Computed values

With r2SCAN, we obtain for MnNi6Ge [#123] a mean energy of a set of vacancies of 1.55 eV. Calculations on LaAu2Si2 [#139] with r2SCAN yield a mean energy of a set of vacancies of 1.14 eV. Calculations on Ca6AuIn2 [#136] with r2SCAN yield a mean energy of a set of vacancies of 0.62 eV. With r2SCAN, we obtain for La5Ni6In11 [#65] a mean energy of a set of vacancies of 1.10 eV. Calculations on CrAl3 [I4/mmm] with r2SCAN yield a mean energy of a set of vacancies of 1.57 eV. Calculations on fluorite-type CuAl2 with r2SCAN yield a mean energy of a set of vacancies of 1.90 eV. Calculations on ZrBi [Cmcm] with r²SCAN+rVV10 yield a mean energy of a set of vacancies of 1.99 eV. With r2SCAN, we obtain for Mn3Fe2Si3 [#193] a mean energy of a set of vacancies of 1.37 eV. Calculations on CoNiSb6 [#12] with r2SCAN yield a mean energy of a set of vacancies of 1.15 eV. Calculations on Ti2CuAl3 [#166] with r2SCAN yield a mean energy of a set of vacancies of 2.00 eV. Calculations on Y12Cu5Sb [Immm] with r2SCAN yield a mean energy of a set of vacancies of 1.31 eV. With r2SCAN, we obtain for NbCoSi [#62] a mean energy of a set of vacancies of 2.83 eV. Calculations on Fe4CoGa [P4/mmm] with r2SCAN yield a mean energy of a set of vacancies of 1.06 eV. With r2SCAN, we obtain for Ru3Pt [#221] a mean energy of a set of vacancies of 2.15 eV. With r2SCAN, we obtain for GdMnAl4 [#63] a mean energy of a set of vacancies of 1.10 eV. Calculations on α-Ta5Si3 [I4/mcm] with r2SCAN yield a mean energy of a set of vacancies of 1.76 eV. Calculations on AuBi [#51] with r²SCAN+rVV10 yield a mean energy of a set of vacancies of 0.39 eV. Calculations on MnRu5Al4 [P4/mmm] with r2SCAN yield a mean energy of a set of vacancies of 2.22 eV. Calculations on V2Si [#140] with r2SCAN yield a mean energy of a set of vacancies of 2.40 eV. Calculations on Fe3Ni4Ga [#139] with r2SCAN yield a mean energy of a set of vacancies of 1.47 eV. With r2SCAN, we obtain for MnCoGa [#156] a mean energy of a set of vacancies of 0.48 eV. Calculations on Mn3Pd4 [I4/mmm] with r2SCAN yield a mean energy of a set of vacancies of 1.34 eV. With r2SCAN, we obtain for DyPd5Ge [#123] a mean energy of a set of vacancies of 1.69 eV. Calculations on Ni4Pt [#74] with r2SCAN yield a mean energy of a set of vacancies of 0.97 eV. With r2SCAN, we obtain for TiCu3 [Pmmn] a mean energy of a set of vacancies of 1.41 eV. Calculations on ZrPdGa2 [#63] with r2SCAN yield a mean energy of a set of vacancies of 1.10 eV. With r2SCAN, we obtain for Ni4ZnGa3 [#146] a mean energy of a set of vacancies of 1.05 eV. With r2SCAN, we obtain for Hf3Cu4 [#139] a mean energy of a set of vacancies of 1.60 eV. With r2SCAN, we obtain for CaCu2Al3 [P6/mmm] a mean energy of a set of vacancies of 1.48 eV. With r2SCAN, we obtain for YCoSi2 [#63] a mean energy of a set of vacancies of 1.84 eV. With r2SCAN, we obtain for Ba3In2Sn2 [#71] a mean energy of a set of vacancies of 1.40 eV. With r2SCAN, we obtain for ThSc2Fe9 [R-3m] a mean energy of a set of vacancies of 1.95 eV.